When the etch step (*N)2(*NH)SiF + HF(g) → (*N)(*NH)SiF2 + *NH (HF breaking the Si-N back bond (to *N)) on β-Si₃N₄(0001) with a mixed termination of 6.0 OH nm⁻² and 6.0 NH nm⁻² (in-plane cell area of 1.50 nm²) is calculated with transition-state theory on RPBE//r2SCAN+rVV10 (remark: r2SCAN+rVV10 missed its lab check on barriers; a higher saddle may lie on the way; the saddle may be that of another motion; the surface is metastable, as it has a lower form), the log10 of the rate constant in s⁻¹ for reaction from the adsorbed state at 25 °C is -13.1 and the log10 of the rate constant in s⁻¹ for reaction from the adsorbed state at 250 °C is -2.5.
When the reaction O-H* + SiHCl3 → O-SiHCl2* + HCl (first ligand exchange) on OH-functionalized amorphous InGaZnO₄ (6.9 groups/nm²) (simulation cell of area 1.16 nm²) is calculated with transition-state theory on r2SCAN+rVV10 (remark: this method missed its lab check on barriers; a higher saddle may lie on the way; one patch of a glass that a learned potential made; other bonds change too), the log10 of the rate constant (s⁻¹) for reaction from the adsorbed state at 100 °C is -0.4, the log10 of the rate constant (s⁻¹) for reaction from the adsorbed state at 200 °C is 2.5, the log10 of the rate constant (s⁻¹) for reaction from the adsorbed state at 300 °C is 4.5 and the log10 of the rate constant (s⁻¹) for reaction from the adsorbed state at 400 °C is 5.8.
We ran transition-state theory on RPBE//r2SCAN+rVV10 on the reaction CH3* + H* → CH4(g) (recombinative desorption) at two bonded surface atoms (Ga-CH3 and As-H) on otherwise adsorbate-free GaAs(110) slab with an applied in-plane strain of +1.5% (surface supercell of 1.39 nm²) (remark: r2SCAN+rVV10 missed its lab check on barriers; a higher saddle may lie on the way) and found that its log10 k (k in s⁻¹) at 400 °C is 2.2, its log10 k (k in s⁻¹) at 550 °C is 4.2 and its log10 k (k in s⁻¹) at 700 °C is 5.6.
We ran transition-state theory on RPBE//r2SCAN+rVV10 on the reaction O-SiH2(SiH3)* + H2O → O-SiH2(OH)* + SiH4 (co-reactant's ligand exchange; following O-H* + Si3H8 → O-SiH2(SiH3)* + SiH4; the grafted Si is bonded to one O of the surface) on α-cristobalite SiO₂(101) with a single-silanol density of 4.9 nm⁻² (simulation cell of area 1.63 nm²) (remark: r2SCAN+rVV10 missed its lab check on barriers) and found that its log10 of the rate constant (s⁻¹) for reaction from the adsorbed state at 300 °C is -1.9 and its log10 of the rate constant (s⁻¹) for reaction from the adsorbed state at 400 °C is 0.1.